Simulation summary

* Ca3In2As4 [Pnnm], (001) surface, 8.7 Å film: HSE06@PBE electron affinity χ 3.43 eV
* wurtzite SiGe [P6_3mc], (10-10) slab, H-passivated thin film, t = 16.9 Å: DFT (r2SCAN) electron affinity χ 3.54 eV